With PBE0-D3(BJ)//ωB97X-D3(BJ), we obtain for the removal of one hydrogen atom from an isolated CHF₂CHF molecule to leave C₂HF₃ (parent molecule: 1,2,2-trifluoroethyl radical) (remark: not checked against measurements) a 0 K bond dissociation energy of 1.86 eV.

Calculations on the removal of one hydrogen atom from an isolated BaH₂ molecule to leave BaH with r²SCAN-D4//ωB97X-D3(BJ) (remark: not checked against measurements) yield a 0 K bond dissociation energy of 2.41 eV.

With PBE0-D3(BJ)//ωB97X-D3(BJ), we obtain for the gas-phase dissociation MgEtCl → MgCl + C2H5 (remark: not checked against measurements) a 0 K bond dissociation energy of 2.24 eV.

Calculations on vapor-phase Ir(CO) splitting into one iridium atom and CO with PBE0-D3(BJ)//ωB97X-D3(BJ) (remark: not checked against measurements) yield a 0 K bond dissociation energy of 2.82 eV.

With r²SCAN-D4//ωB97X-D3(BJ), we obtain for the gas-phase dissociation NH2I → NH2 + I (remark: not checked against measurements) a 0 K bond dissociation energy of 1.71 eV.

Calculations on the removal of one chlorine atom from an isolated InF₂Cl molecule to leave InF₂ with PBE0-D3(BJ)//ωB97X-D3(BJ) (remark: not checked against measurements) yield a 0 K bond dissociation energy of 3.52 eV.

Calculations on the gas-phase dissociation Ti(C5Me5)(OMe)2 → Ti(C5Me5)(OMe) + OCH3 with B2GP-PLYP-D3(BJ)//ωB97X-D3(BJ) (remark: not checked against measurements) yield a 0 K bond dissociation energy of 4.58 eV.

Calculations on the removal of one hydrogen atom from an isolated NiHBr molecule to leave NiBr with ωB97M-V//ωB97X-D3(BJ) (remark: not checked against measurements) yield a 0 K bond dissociation energy of 2.26 eV.

With r²SCAN-D4//ωB97X-D3(BJ), we obtain for the gas-phase dissociation GeH3(NEtMe) → GeH3 + NEtMe (remark: not checked against measurements) a 0 K bond dissociation energy of 2.68 eV.

With r²SCAN-D4//ωB97X-D3(BJ), we obtain for the gas-phase dissociation InHMeCl → InHMe + Cl (remark: not checked against measurements) a 0 K bond dissociation energy of 4.24 eV.

Calculations on the gas-phase dissociation SnH3(NEt2) → SnH3 + NEt2 with r²SCAN-D4//ωB97X-D3(BJ) (remark: not checked against measurements) yield a 0 K bond dissociation energy of 2.22 eV.

Calculations on vapor-phase Ir(N₂) splitting into one iridium atom and N₂ with CCSD(T)//ωB97X-D3(BJ) (remark: not checked against measurements) yield a 0 K bond dissociation energy of 0.92 eV.

With ωB97M-V//ωB97X-D3(BJ), we obtain for the gas-phase dissociation SnH2Me → SnHMe + H (remark: not checked against measurements) a 0 K bond dissociation energy of 2.01 eV.

With PBE0-D3(BJ)//ωB97X-D3(BJ), we obtain for the removal of one hydrogen atom from an isolated TeHI molecule to leave TeI (remark: not checked against measurements) a 0 K bond dissociation energy of 2.44 eV.

With PBE0-D3(BJ)//ωB97X-D3(BJ), we obtain for the gas-phase dissociation AlMe(Me-amd) → AlMe + Me-amd (Me-amd: N,N'-dimethylacetamidinato) (remark: not checked against measurements) a 0 K bond dissociation energy of 3.43 eV.

With B2GP-PLYP-D3(BJ)//ωB97X-D3(BJ), we obtain for the gas-phase dissociation nPr → CH3CH2CH + H (parent molecule: propyl radical) (remark: not checked against measurements; a ground state's spin is unsure) a 0 K bond dissociation energy of 4.55 eV.